DFT results

compound; space group; system; method; remark; result
Mn4NiC2As; P-6m2; -; HSE06; doubtful; energy of formation 0.2 eV per atom
KAgC₂N₂; R3̄m; under uniaxial strain of -2% in the [11̄00] direction; PBEsol; doubtful; mean electron mass 0.80 electron masses
Rb3NaAu2Sb2; Pm; -; PBEsol; -; mean electron mass 0.33 electron masses
silicon disulfide; P4₂/nmc; -; LDA; -; computed smallest direct gap 1.673 eV
Ge5S2SeTe2; C2/m; -; r2SCAN; -; energy of formation 0.0 eV per atom
Cu5Sn; Cmmm; -; r2SCAN; -; longest distance from Sn to its first shell of neighbours 2.700 Å
Zr₄TiC₂Se; P6̄m2; -; r2SCAN; -; "density of states within about 0.2 eV of the Fermi level 0.443 states/eV per atom; shear modulus (Hill average) 92.02 GPa; Young's modulus (Hill average) 224.8 GPa; elastic constant C11 268.7 GPa; elastic constant C12 73.93 GPa; elastic constant C13 71.84 GPa"
Hf₂FeCo; P4/mmm; -; PBEsol; -; "density of states within about 0.2 eV of the Fermi level 0.731 states/eV per atom; mean Fermi velocity 3.430 10⁵ m/s; spin polarisation near the Fermi level 28.39 %; largest spin moment on one atom 0.542 μB; magnetocrystalline anisotropy (positive for an easy axis) 0.011 meV/atom; magnetocrystalline anisotropy per volume (positive for an easy axis) 0.115 MJ/m³"
InGaMgO4; R3m; -0.8% biaxial strain in the (0001) plane; revTPSS; -; volume 12 Å³ per atom
CI4; I-42m; -1.6% uniaxial strain along [110]; rev-vdW-DF2; -; volume 36 Å³ per atom
Ni₂PdSn₄; R3̄m; -; PET-OMat-S (machine-learned potential); -; "shear modulus (Hill average) 37.86 GPa; Young's modulus (Hill average) 100.4 GPa; elastic constant C11 137.8 GPa; elastic constant C12 83.71 GPa; elastic constant C13 66.83 GPa; elastic constant C33 154.5 GPa"
Cd₃ZnS₂Te₂; R3m; -0.5% biaxial strain parallel to (0001); r2SCAN; -; computed band gap 0.5 eV
Sr₂ReRhO₆; R3̄; -; CHGNet 0.3.0 (machine-learned potential); -; lowest optical phonon at the zone centre (negative if imaginary) 32.30 cm⁻¹
Y₃ScO₆; R3; under uniaxial strain of -1.6% in the [0001] direction; AK13; doubtful; hole mass (harmonic mean over directions) 2.951 m_e
Co7Ni5; Pmm2; -; HISS; doubtful: the cell isn't fully relaxed; computed band gap 0.0 eV
Pb₂Mg₂SSe₃; P4mm; -1.5% biaxial strain parallel to (110); LDA; -; volume 23 Å³ per atom